[DFT (r2SCAN)] WMoO₆, 2D form, biaxially strained in plane by +2% (remark: doubtful): ionization energy = 9.3 eV
[DFT (LDA)] zirconium(IV) sulfide, 2D form, ε = +4% along the shortest lattice translation, zero transverse strain: ionization energy = 6.5 eV